First-principles data

We ran harmonic transition-state theory on r²SCAN+rVV10//rev-vdW-DF2 on MoO₂(NH)Br* → MoO₂NBr* + H* on the Mo/N-terminated β-Mo₂N(001) surface (remark: the same calculation in rev-vdW-DF2 missed its lab check on barriers) and found that its log10 of the backward rate constant in s⁻¹ (300 °C, per site at unit coverages) is 0.5.
When the reaction H2O* + Br* → HBr* + OH* on Si-terminated tetragonal MoSi2(112) is calculated with harmonic transition-state theory on optB88-vdW//rev-vdW-DF2 (remark: the same calculation in rev-vdW-DF2 missed its lab check on barriers), the log10 of the backward rate constant in s⁻¹ (300 °C, per site at unit coverages) is 12.1.
When the surface reaction CH₃CH₂CH₂CH₃_ads → CH₃CH₂CH₂CH₂_ads + H_ads on NiSi(010) terminated by both Ni and Si atoms (axis convention b < a < c) is calculated with harmonic transition-state theory on RPBE//rev-vdW-DF2, the log10 of the backward rate constant in s⁻¹ (300 °C, per site at unit coverages) is -1.9 and the log10 of the reaction probability per collision from the gas (300 °C) is -18.4.
When H atom transfer from adsorbed HCHO to the Al-terminated Al₃Ta(110) surface, leaving HCO* is calculated with harmonic transition-state theory on RPBE//rev-vdW-DF2 (remark: a lower minimum than the products' lies just after the saddle), the log10 of the backward rate constant in s⁻¹ (300 °C, per site at unit coverages) is 13.1.